## m-HfO2(010) between two Mo(110) contacts (5.6 extra O/nm²), added Al atom (bonded to 5 O at 1.79 to 2.06 Å; 3.3 Å into the monoclinic HfO2(010) from the electrode's outer plane) at Al on Hf's site (3.3 Å into the monoclinic HfO2(010) from the electrode's outer plane) in a stack
r2SCAN ΔSCF results
remark: atoms' shifts narrowly missed their lab check; one small model of the interface; atoms move off their sites; the oxide's binding energies are probably too high
Fermi-level-referenced Al 2p binding energy (calibrated with one measured line): 74.80 eV

## orthorhombic Hf0.5Zr0.5O2(100) film on an amorphous SiO2 substrate, added Al atom (bonded to 4 O at 1.74 to 1.84 Å; 1.2 Å into the orthorhombic Hf0.5Zr0.5O2 from the interface) at an O vacancy with 2 Al in place of Hf and Zr beside it (charge -2; 1.0 Å into the orthorhombic Hf0.5Zr0.5O2 from the interface) in a stack
PBEsol ΔSCF on HSE06 geometries results
remark: atoms' shifts narrowly missed their lab check; one small model of the interface; the alloy is an ordered stand-in
core-level Al 2p binding energy (from the valence band maximum of orthorhombic Hf0.5Zr0.5O2, calibrated to one measured line): 71.97 eV

## amorphous Al2O3 between Mo(110) electrodes, Al atom (bonded to 4 O at 1.70 to 1.82 Å; 5.2 Å into the amorphous Al2O3 from the electrode's outer plane) in a stack
r2SCAN ΔSCF results
remark: atoms' shifts narrowly missed their lab check; one small model of the interface; the stack has a lower, rebuilt form; the oxide's binding energies are probably too high
Fermi-level-referenced Al 2p binding energy (calibrated with one measured line): 75.05 eV

## amorphous SiO2 between Ru(0001) electrodes with 1.1 more O per nm², added Al atom (bonded to 1 O at 1.88 Å and 8 Ru at 2.68 to 2.86 Å; in the electrode's outer plane) at Al on Ru's site (in the electrode's outer plane) in a stack
r2SCAN ΔSCF results
remark: atoms' shifts narrowly missed their lab check; one small model of the interface; the oxide's binding energies are probably too high
Fermi-level-referenced Al 2p binding energy (calibrated with one measured line): 73.08 eV